First-principles data

r2SCAN+D3(BJ) gives rhombohedral N₂O₂Pt (space group R3̄m) (ε_biax = +3% in the (0001) plane) an energy relative to the unstrained structure of 17.81 meV per atom and a mean in-plane stress (negative in compression) of 7.203 GPa.